When sulfur on Si sites in the tetragonal MoSi2(110) / N-terminated TiN(111) coincidence interface (1 solute per 0.71 nm², 4:9 surface unit cell match, twist angle 0.1°, TiN strain 0.9% and 0.6%) is calculated with r2SCAN meta-GGA (remark: not checked against measurements; an idealized interface, with no sites tried inside the TiN), the min E_seg vs. substitutional solute in bulk MoSi2 (E_seg < 0: segregation favored) is -1.77 eV.
We ran r2SCAN-D4//ωB97X-D3(BJ) on the gas-phase dissociative electron attachment e⁻ + Fe(PF3)3 → Fe(PF3)2⁻ + PF3 (remark: not checked against measurements) and found that its thermodynamic energy threshold E_thr at 0 K is 0.08 eV.
We ran r2SCAN+rVV10 on the reaction BCl3(g) → BCl2* + Cl* (dissociative adsorption) at two bonded surface atoms (bare Si and bare Si) on otherwise H-saturated Si(110) (1.25 nm² simulation cell) and found that its interatomic distance of the newly created B-Si bond in the reaction product is 2.04 Å and its interatomic distance of the newly created Cl-Si bond in the reaction product is 2.09 Å.
When the gas-phase reaction C6H5NH2 + Si(NH2)4 → NH3 + Si(NH2)3(NHC6H5) (second reactant: a molecular model of an amino group; surface modeled: silicon nitride) is calculated with ωB97M-V//ωB97X-D3(BJ) (remark: not checked against measurements), the ΔH_rxn at 298 K is -3.6 kJ/mol, the reaction Gibbs free energy (T = 100 °C, p = 1 bar) is 0.8 kJ/mol, the reaction Gibbs free energy (T = 200 °C, p = 1 bar) is 3.0 kJ/mol, the reaction Gibbs free energy (T = 300 °C, p = 1 bar) is 5.3 kJ/mol and the reaction Gibbs free energy (T = 400 °C, p = 1 bar) is 7.9 kJ/mol.